Calculated properties

HfTi₇MnB₁₈ (P6mm)
functional: DFT (r2SCAN)
theoretical band gap: 0.00 eV

ZnPtO₂ (Pmna)
functional: DFT (r2SCAN)
volume: 12.3 Å³/atom

Fr3RaPt2PbSb3 (Pm)
functional: r2SCAN+rVV10
bulk modulus: 21 GPa

YCuNiS₄ (Pnma)
functional: r2SCAN+rVV10
density: 4.22 g/cm³
energy above competing phases: 180 meV/atom
cohesive energy: 4.62 eV/atom
states at Fermi level: 0.09 per eV per atom

Ge₆AsTe₆Br₃ (R3m), carriers: electrons
functional: HSE06 with spin-orbit coupling where it matters, over all directions
mean electron mass: 0.56 m_e

BeWMoN₄ (R3m)
functional: hybrid DFT (HSE06)
theoretical band gap: 0.71 eV

Na₄MoO₄ (Cmcm)
functional: DFT (r2SCAN)
shear modulus: 27 GPa
Young's modulus: 70 GPa

MnFeBO4 (Pnma)
functional: r2SCAN+U
volume: 9.9 Å³/atom